Simulation summary

| Compound | Space group | System | Functional | Result |
|---|---|---|---|---|
| Sn2Ge3SiN8 | R3m | neutral H interstitial, 28-atom cell, from the pure elements | PET-OMat-S+D3(BJ) (machine-learned potential) | formation energy 0.3 eV |
| Sc6Sb5Te (010) surface | C2/m, no. 12 | t_film = 18.5 Å | vdW-DF3-opt1 | calculated electronic band gap 0.0 eV |